Simulation summary

- yttrium tritelluride (YTe₃) in Cmcm, #63, r2SCAN-optimized geometry with lattice parameters a < c < b: LAK + Boltzmann transport with a constant mean free path (remark: the same calculation in r2SCAN missed its lab check; without dispersion, so weakly bound layers or chains may lie too far apart; so anisotropic that a polycrystal's value can lie far from the mean; numerically unsure, as it hardly conducts in one direction) effective carrier density derived from the magnitude of the averaged Hall coefficient at 295 K 1.77 ×10²² cm⁻³
- YPt2Si in Pnma, r2SCAN structure, axes c < b < a: r2SCAN+SOC + Boltzmann transport with a constant mean free path (remark: the same calculation in r2SCAN missed its lab check) effective carrier density derived from the magnitude of the averaged Hall coefficient at 295 K 1.19 ×10²² cm⁻³, Hall mobility per nm of mean free path at 295 K 1.96 cm² V⁻¹ s⁻¹
- Y₂Cu₂In in P4/mbm, #127, r2SCAN-relaxed structure: PBEsol + Boltzmann transport with a constant mean free path (remark: the same calculation in r2SCAN missed its lab check) effective carrier density derived from the magnitude of the averaged Hall coefficient at 295 K 6.93 ×10²² cm⁻³, Hall mobility per nm of mean free path at 295 K 0.668 cm² V⁻¹ s⁻¹
- NbNiB₂ in Pnma, #62, relaxed using the r2SCAN functional, b the shortest axis and c the longest: HSE06 + Boltzmann transport with a constant mean free path (remark: the same calculation in r2SCAN missed its lab check; so anisotropic that a polycrystal's value can lie far from the mean) effective carrier density derived from the magnitude of the averaged Hall coefficient at 295 K 2.77 ×10²² cm⁻³, Hall mobility per nm of mean free path at 295 K 0.966 cm² V⁻¹ s⁻¹
- orthorhombic Cu2GeSe3 in Imm2, r2SCAN structure, axes a < c < b: LAK + Boltzmann transport with a constant mean free path (remark: the same calculation in r2SCAN missed its lab check; its Fermi surface is small, so slight doping could change this greatly; it has a gap, or nearly one, in some functional, so may be no metal; so anisotropic that a polycrystal's value can lie far from the mean) effective carrier density derived from the magnitude of the averaged Hall coefficient at 295 K 0.0869 ×10²² cm⁻³, Hall mobility per nm of mean free path at 295 K 4.22 cm² V⁻¹ s⁻¹
- Zr3O in P6322, r2SCAN structure: r2SCAN + Boltzmann transport with a constant mean free path (remark: this method missed its lab check; so anisotropic that a polycrystal's value can lie far from the mean) effective carrier density derived from the magnitude of the averaged Hall coefficient at 295 K 2.67 ×10²² cm⁻³, Hall mobility per nm of mean free path at 295 K 1.11 cm² V⁻¹ s⁻¹
- Ni₁₃Ga₉ in C2/m, #12, r2SCAN-relaxed structure, b < c < a: r2SCAN+SOC + Boltzmann transport with a constant mean free path (remark: the same calculation in r2SCAN missed its lab check) effective carrier density derived from the magnitude of the averaged Hall coefficient at 295 K 13.2 ×10²² cm⁻³, Hall mobility per nm of mean free path at 295 K 0.279 cm² V⁻¹ s⁻¹
- Chevrel phase LuMo₆S₈, r2SCAN-relaxed structure: r2SCAN + Boltzmann transport with a constant mean free path (remark: this method missed its lab check; so anisotropic that a polycrystal's value can lie far from the mean) effective carrier density derived from the magnitude of the averaged Hall coefficient at 295 K 0.358 ×10²² cm⁻³, Hall mobility per nm of mean free path at 295 K 3.69 cm² V⁻¹ s⁻¹
- α-NbPd₃, r2SCAN-relaxed structure: r2SCAN+SOC + Boltzmann transport with a constant mean free path (remark: the same calculation in r2SCAN missed its lab check) effective carrier density derived from the magnitude of the averaged Hall coefficient at 295 K 15.1 ×10²² cm⁻³, Hall mobility per nm of mean free path at 295 K 0.306 cm² V⁻¹ s⁻¹
- LuOs₂ in P6₃/mmc, #194, r2SCAN-relaxed structure: r2SCAN+SOC + Boltzmann transport with a constant mean free path (remark: the same calculation in r2SCAN missed its lab check; so anisotropic that a polycrystal's value can lie far from the mean) effective carrier density derived from the magnitude of the averaged Hall coefficient at 295 K 20.7 ×10²² cm⁻³, Hall mobility per nm of mean free path at 295 K 0.234 cm² V⁻¹ s⁻¹
- Ta₂Te₃ in C2/m, #12, r2SCAN-relaxed structure, b < c < a: r2SCAN + Boltzmann transport with a constant mean free path (remark: this method missed its lab check; without dispersion, so weakly bound layers or chains may lie too far apart; so anisotropic that a polycrystal's value can lie far from the mean) effective carrier density derived from the magnitude of the averaged Hall coefficient at 295 K 0.521 ×10²² cm⁻³, Hall mobility per nm of mean free path at 295 K 2.09 cm² V⁻¹ s⁻¹
- V₃PN in Cmcm, #63, r2SCAN-optimized geometry with lattice parameters a < c < b: LAK + Boltzmann transport with a constant mean free path (remark: the same calculation in r2SCAN missed its lab check) effective carrier density derived from the magnitude of the averaged Hall coefficient at 295 K 3.29 ×10²² cm⁻³, Hall mobility per nm of mean free path at 295 K 1.58 cm² V⁻¹ s⁻¹
- SrIn₃ in P6₃/mmc, #194, r2SCAN-relaxed structure: LAK + Boltzmann transport with a constant mean free path (remark: the same calculation in r2SCAN missed its lab check) effective carrier density derived from the magnitude of the averaged Hall coefficient at 295 K 1.47 ×10²² cm⁻³, Hall mobility per nm of mean free path at 295 K 3.04 cm² V⁻¹ s⁻¹
- molybdenum borosilicide (Mo₅SiB₂) in I4/mcm, #140, r2SCAN-relaxed structure: HSE06 + Boltzmann transport with a constant mean free path (remark: the same calculation in r2SCAN missed its lab check) effective carrier density derived from the magnitude of the averaged Hall coefficient at 295 K 20.4 ×10²² cm⁻³, Hall mobility per nm of mean free path at 295 K 0.295 cm² V⁻¹ s⁻¹
- CaPd₂Al₃ in P6/mmm, #191, r2SCAN-relaxed structure: r2SCAN+SOC + Boltzmann transport with a constant mean free path (remark: the same calculation in r2SCAN missed its lab check) effective carrier density derived from the magnitude of the averaged Hall coefficient at 295 K 5.67 ×10²² cm⁻³, Hall mobility per nm of mean free path at 295 K 0.611 cm² V⁻¹ s⁻¹
- LaNiIn in P6̄2m, #189, r2SCAN-relaxed structure: r2SCAN + Boltzmann transport with a constant mean free path (remark: this method missed its lab check; so anisotropic that a polycrystal's value can lie far from the mean) effective carrier density derived from the magnitude of the averaged Hall coefficient at 295 K 2.03 ×10²² cm⁻³, Hall mobility per nm of mean free path at 295 K 1.85 cm² V⁻¹ s⁻¹